Calculated properties

| crystal | space group | functional | cell volume per atom [A^3/atom] |
|---|---|---|---|
| Ni₂YMgP₂ | P-3m1, no. 164 | SevenNet-l3i5 (machine-learned potential) | 16 |
| CuWHf₂ | P4/mmm, no. 123 | PET-OMAD-S (machine-learned potential) | 17 |